DFT results

Within HSE06 on r2SCAN+rVV10 geometries, tetragonal (P42/nmc) HfO2 with Al on 12.5% of the cation sites and compensating vacancies on 3.12% of the O sites, with the dopants filling adjacent cation planes in turn, normal to the polar phase's a axis (stress-free, Hf28Al4O62 cell) (remark: not checked against measurements; the tetragonal cell is distorted, and is tetragonal only on average) is found to have a computed E_gap (counting any defect levels) of 6.10 eV. One C atom captured by the Os monovacancy in cubic AlOs (Pm3̄m, #221) (C next to 2 Al and 3 Os, including the vacancy's formation, C taken from CH4 with release of H2, removed Os referred to the pure element) was studied in RPBE on rescaled r2SCAN geometries (remark: not checked against measurements), where its E_sol (no ZPE) equals 4.03 eV and its solution energy including r2SCAN zero-point energy equals 3.52 eV. C-substituted h-BN monolayer with an adjacent V_N, C on the B sublattice, free-standing was studied in rev-vdW-DF2 (remark: the conduction band edge is a weakly bound state; an unsure charge correction; such values missed their lab check), where its (−2/−1) charge transition level below the CBM equals -0.85 eV. Within r2SCAN+rVV10, AlHMe2 adsorbed on fluorinated monoclinic HfO2(-111), with 18.3 F per nm² (coverage 0.76 per nm², intact) (remark: the surface is metastable, as it has a lower form; at best metastable, as a reacted form is lower in r2SCAN+rVV10; a bond of the surface opens) is found to have a shortest interfacial H-Hf bond, adsorbate H to substrate Hf of 1.95 angstrom, a shortest interfacial Al-F bond, adsorbate Al to substrate F of 1.86 angstrom, a largest change in Al-H bond length on adsorption of 0.111 angstrom and a largest change in Al-C bond length on adsorption of -0.012 angstrom. Within rev-vdW-DF2, the band of the rock of CH2 bonded to C and N (mixed with the rock of CH3 bonded to C; the lower in wavenumber of 2 such; 3 modes per cell) at the reacting site after the step O-H* + Hf(NEtMe)4 → O-Hf(NEtMe)3* + HNEtMe on amorphous SiO2 with 4.1 OH per nm² (1.5 nm² cell) (remark: not checked against measurements; one small patch, and a learned potential made the glass; the product may have lower forms) is found to have an infrared band strength per cell for out-of-plane polarisation of 2.8 km/mol. An N atom (in Cl4H5HfN3Ta; bonded to 2 H and Hf; accepting an H bond from N) of the adsorbed product of the step Hf-N-H* + TaCl5 → Hf-N-TaCl4* + HCl (earlier: HfCl4 binds at N-H and loses Cl as HCl, then NH3 replaces the grafted group's Cl with NH2, releasing HCl (three times)) on β-Si₃N₄(0001) (6.0 NH₂/nm², 6.0 NH/nm²) (coverage 0.67 per nm²) was studied in HSE06 ΔSCF on r2SCAN+rVV10 geometries (remark: not checked against measurements; the product may have lower forms), where its N 1s chemical shift referenced to the nitrogen atom bonded to 3 H in the free NH₃ molecule equals -4.53 eV. Within r2SCAN+rVV10, an Os atom (bonded to 10 C) of gaseous bis(cyclopentadienyl)osmium (OsCp2) (isolated molecule) is found to have a d(Os–C) of 2.18 angstrom. The reaction O-H* + AlMe2(OiPr) → O-AlMe2* + iPrOH (AlMe2(OiPr) = isopropoxodimethylaluminium) on amorphous Al2O3 with 7.2 OH per nm² (1.11 nm² cell) was studied in r2SCAN+rVV10 (remark: an unconfirmed saddle; one patch of a glass that a learned potential made; the slab has a lower form), where its dTS(H–O) of the bond formed in the reaction equals 1.18 angstrom, its dTS(Al–O) of the bond formed in the reaction equals 1.83 angstrom, its dTS(O–H) of the bond cleaved in the reaction equals 1.25 angstrom, its dTS(Al–O) of the bond cleaved in the reaction equals 1.82 angstrom and its lower bound on ν_imag of the transition state equals 278 1/cm.